Calculations on CuZn10Ga3Al4TaV5N24 (P1) with r²SCAN yield a theoretical density of 5.49 g/cc, a decomposition energy (negative if stable) of 35 meV atom⁻¹ and an energy of cohesion of 4.68 eV/atom.